First-principles data

Task: estimate the DFT (r2SCAN) result for an extra O atom at an interstitial site in a stack of monoclinic HfO2(010) between TiN(001) electrodes (9.4×10¹³ defects/cm² in monoclinic HfO2, 4.1 Å from the electrode's outermost atomic layer at interface 1) (remark: one site in one model; includes another atom's leaving its site; includes a wider rearrangement of the stack; only its sign was checked against measurements).
Answer: change in electron barrier height, ΔΦ_B,n (positive = higher EWF) 0.70 eV